{"formula": "orthorhombic Ba3CrO6", "sg": "Cmc21", "xc": "r2SCAN + SOC", "remark": "The undoped crystal's own electrons and holes change the coefficient by 10 μV/K or more up to 10¹⁸ per cm³ at 600 K and up to 10¹⁹ at 900 K, and the second set's often at heavier doping and lower temperature too. Those values hang on the gap, and on giving electrons and holes the same relaxation time. r2SCAN usually makes a gap too narrow. HSE06 gives these bands a gap of 1.86 eV", "intrinsic carrier concentration ni at T = 600 K [cm^-3]": 2.4e+17, "intrinsic carrier concentration ni at T = 900 K [cm^-3]": 7.4e+18}
{"formula": "tetragonal LiBeAs", "sg": "P4/nmm", "xc": "r²SCAN", "rms atomic displacement of lithium per Cartesian direction at 0 K [angstrom]": 0.100, "rms atomic displacement of beryllium per Cartesian direction at 0 K [angstrom]": 0.071, "rms atomic displacement of arsenic per Cartesian direction at 0 K [angstrom]": 0.041}
{"formula": "perovskite RbPdF3", "xc": "r²SCAN", "mean atomic volume [Å^3/atom]": 15.9}
{"formula": "rhombohedral Bi8Se9", "sg": "R-3m", "xc": "r2SCAN+rVV10", "mean atomic volume [Å^3/atom]": 29.8}